{"formula": "Al", "sg": "Fm-3m", "case": "F-O pair (F off-centre on a vacant Al site and interstitial O), 108-site supercell, 3.21 Å apart, sharing no host neighbours, F beside 3 Al, O beside 3 Al", "xc": "PBEsol on rescaled r²SCAN geometries", "remark": "not checked against measurements; may include binding to the vacancy beside F; the interaction reaches far, so further shells and periodic images may matter", "binding energy (positive for attraction) [eV]": 0.150}
{"formula": "Nb", "sg": "Im-3m", "case": "substitutional-interstitial Ti-O pair (Ti on the Nb site), cell with 108 lattice sites, defect–defect distance 1.95 Å, 4 bridging host atoms, O 5-fold coordinated to Nb", "xc": "RPBE on rescaled r²SCAN geometries", "remark": "not checked against measurements", "binding energy (positive for attraction) [eV]": 0.478}
{"formula": "single Cd atom on suspended single-layer 1T-HfSe2 with one V_Se in the top face", "xc": "HSE06+rVV10 on r²SCAN+rVV10 geometries", "remark": "the same calculation in r2SCAN+rVV10 missed its lab check", "depth of the deepest binding site below the free-atom energy (positive if bound) [eV]": 1.36, "energy at the penetration transition state, referenced to the free atom [eV]": 1.52, "energy at the most stable site relative to an adatom on the pristine sheet [eV]": -1.10, "ΔETS for passing through the sheet (ref. adatom on pristine sheet) [eV]": 1.78}
{"formula": "Cu", "sg": "Fm-3m", "case": "pair of substitutional Ni and S atoms on the Cu sublattice, supercell with 108 lattice sites", "xc": "PBEsol on rescaled r²SCAN geometries", "remark": "the same calculation in r2SCAN missed its lab check on indium's pairs in Cu and Ag", "binding energy of the lowest-energy configuration found (positive = attractive) [eV]": 0.121}
{"formula": "Rh", "sg": "Fm-3m", "case": "Al-H pair (Al on Rh's site and interstitial H), 108-site supercell, 2.12 Å apart, sharing 4 host neighbours, H beside 5 Rh", "xc": "PBEsol on rescaled r²SCAN geometries", "remark": "not checked against measurements", "binding energy (positive for attraction) [eV]": -0.115}
{"formula": "Co", "sg": "Fm-3m", "case": "H-O interstitial pair, supercell of 108 sites, d(H–O) = 4.31 Å, no host neighbors in common, CN(H–Co) = 6, CN(O–Co) = 6", "xc": "PBEsol on rescaled r²SCAN geometries", "remark": "not checked against measurements", "binding energy (positive for attraction) [eV]": -0.013}
{"formula": "single S atom on free-standing 1L h-BN with a four-atom vacancy of one N plus its three first neighbours", "xc": "HSE06-D3(BJ) on r²SCAN+rVV10 geometries", "remark": "barely checked against measurements", "energy released on binding the free atom at its most stable site [eV]": 6.77}
{"formula": "isolated Li atom on suspended defect-free graphene, strained 2% biaxially in tension", "xc": "HSE06+rVV10 on r²SCAN+rVV10 geometries", "remark": "the same calculation in r2SCAN+rVV10 missed its lab check", "depth of the deepest binding site below the free-atom energy (positive if bound) [eV]": 1.52, "energy at the penetration transition state, referenced to the free atom [eV]": 5.13}